First-principles data

[PET-OMAD-S (machine-learned potential)] LuGa2Ge2 [I4/mmm]: E_form = -0.19 eV per atom
[DFT (r2SCAN)] orthorhombic C1 Ge3 Si2 Sn2 [No. 38], uniaxial strain ε = -3% along [001]: first-shell Ge bond distance (max.) = 2.580 Å, average Poisson strain = 0.950 %
[DFT-LDA] Heusler ZrRu2Sn, (001)-plane biaxial strain: +1%, cell clamped out of plane: density of electronic states g(E) within roughly 0.2 eV on either side of the Fermi level = 0.124 states/eV per atom
[DFT (r2SCAN)] hexagonal Cu1 Ge2 La2 Pd1 [No. 187], pressurized to 1.5 GPa: atomic volume = 22.3 Å³ per atom
[DFT (PBEsol)] triclinic ordered Al2Se0.5S2.5 [No. 1]: E_form = -1.02 eV per atom
[PBEsol+DMFT] rhombohedral Pd1 Pt1 Sr2 [No. 160]: maximum long-time d-shell magnetic moment in the paramagnetic phase = 0.032 μ_B, largest instantaneous d-shell magnetic moment = 0.530 μ_B, quasiparticle mass enhancement = 1.009
[DFT (r2SCAN)] Y3AgZn2 [P-3m1]: density of electronic states g(E) within roughly 0.2 eV on either side of the Fermi level = 0.768 states/eV per atom, directionally averaged bare plasma frequency = 3.875 eV, intraband plasma energy for polarisation parallel to the basal plane = 4.068 eV, intraband plasma frequency ωp (E ∥ c) = 3.455 eV, mean ρ0 × λ over crystal directions = 14.68 10⁻¹⁶ Ω m², product of resistivity and electron mean free path in the ab plane = 13.40 10⁻¹⁶ Ω m²
[r2SCAN+D3(BJ)-ATM] KRhSe2 [P-3m1]: E_form = -0.89 eV per atom
[DFT (r2SCAN)] tetragonal Au1 V1 [No. 129], lattice parameters set to TiAu values (remark: doubtful): lowest Γ-point phonon frequency excluding acoustic modes (imaginary reported as negative) = 85.55 cm-1
[DFT (PBEsol)] trigonal Cd1 F6 K1 Sc1 [No. 149]: Voigt–Reuss–Hill shear modulus = 12.21 GPa, Hill-averaged Young's modulus = 32.06 GPa, elastic stiffness constant C11 = 67.19 GPa, elastic stiffness constant C12 = 39.49 GPa, elastic stiffness constant C13 = 17.86 GPa
[DFT (PBEsol)] tetragonal Si1 Ti1 Zn2 [No. 123], +1% (001) biaxial strain (remark: without LO-TO splitting): maximum zone-center phonon frequency (no LO-TO splitting) = 326 cm-1
[optB88-vdW] rhombohedral Al1 B2 Ga1 O7 Sr1 [No. 146]: calculated electronic band gap = 4.16 eV